First-principles data

Within DD-RSH-CAM, Pd_Mo in 2H-MoSe2 is found to have a most positive thermodynamically stable charge state of 1 e.